{"formula": "gas-phase reaction AlMe2Cl + NH3 → AlMeCl(NH2) + CH4", "xc": "PBE0-D3(BJ)", "remark": "not checked against measurements", "enthalpy change of the reaction at 298 K [kJ mol⁻¹]": -90.6, "entropy of reaction, ΔS_rxn (T = 298 K, P = 1 bar) [J/(mol K)]": -17}
{"formula": "gas-phase reaction Sn(iPr-amd)2 + H2O → Sn(OH)(iPr-amd) + HiPr-amd", "case": "iPr-amd: N,N'-diisopropylacetamidinato", "xc": "r2SCAN-D4//PBE0-D3(BJ)", "remark": "not checked against measurements", "enthalpy change of the reaction at 298 K [kJ mol⁻¹]": 5.6}
{"formula": "gas-phase reaction Ir(acac)3 + H2 → IrH(acac)2 + Hacac", "case": "acac: acetylacetonato", "xc": "ωB97M-V//PBE0-D3(BJ)", "remark": "not checked against measurements", "enthalpy change of the reaction at 298 K [kJ mol⁻¹]": 77.7, "Gibbs free energy of reaction at 298 K and 1 bar [kJ mol⁻¹]": 47, "Gibbs free energy of reaction at 500 K and 1 bar [kJ mol⁻¹]": 24, "Gibbs free energy of reaction at 700 K and 1 bar [kJ mol⁻¹]": 2}
{"formula": "gas-phase reaction Hf(MeCp)(OtBu)3 → Hf(MeCp)(OH)(OtBu)2 + Me2C=CH2", "xc": "ωB97M-V//PBE0-D3(BJ)", "remark": "not checked against measurements", "enthalpy change of the reaction at 298 K [kJ mol⁻¹]": 76.1, "Gibbs free energy of reaction at 298 K and 1 bar [kJ mol⁻¹]": 21, "Gibbs free energy of reaction at 500 K and 1 bar [kJ mol⁻¹]": -19, "Gibbs free energy of reaction at 700 K and 1 bar [kJ mol⁻¹]": -60}